Computed values

We ran DFT-PBEsol on ZrMoN (zirconium molybdenum nitride) [P4/nmm, tetragonal] and found that its elastic stiffness constant C33 is 490.7 GPa, its elastic stiffness constant C44 is 114.4 GPa, its ν (Hill average) is 0.266, its polycrystalline longitudinal elastic wave velocity v_l is 7.362 km s⁻¹, its transverse sound velocity v_t of the polycrystalline aggregate is 4.158 km s⁻¹ and its elastic Debye temperature θ_D is 583.0 K.

When the Ca-Pd-In compound Ca2Pd3In [R-3m, rhombohedral] is calculated with DFT-r2SCAN, the ΔH_f is -0.76 eV/atom.

We ran HISS on MoSi2-type Cr2Al and found that its DOS within ~0.2 eV of E_F is 0.383 states/eV per atom and its Fermi velocity averaged over the Fermi surface is 5.605 10⁵ m/s.

We ran HISS on Bi3AsSe6 [R3m, rhombohedral] (biaxial ε_∥ = +1%, (0001) plane) and found that its theoretical VBM–CBM gap is 0.62 eV.

We ran EAM (force field) on the Pt-Cu-Al compound Pt2CuAl [P4mm, tetragonal] and found that its mean atomic volume is 14.3 A^3/atom.

When Ta3NbV2C6 (tantalum niobium vanadium carbide) [P3m1, trigonal] is calculated with DFT-PBEsol, the ΔH_f is -0.59 eV/atom.

We ran DFT-PBEsol on KZrO3 (potassium zirconium oxide) [C2/m, monoclinic] and found that its Hill-averaged shear modulus G_H is 43.12 GPa, its isotropic Young's modulus in the Voigt–Reuss–Hill (VRH) scheme is 113.8 GPa, its ν (Hill average) is 0.319, its polycrystalline longitudinal elastic wave velocity v_l is 6.262 km s⁻¹ and its transverse sound velocity v_t of the polycrystalline aggregate is 3.226 km s⁻¹.

When inverse Heusler Fe2NiSi is calculated with DFT-PBEsol, the lowest Γ-point phonon frequency excluding acoustic modes (imaginary reported as negative) is 233.3 cm^-1.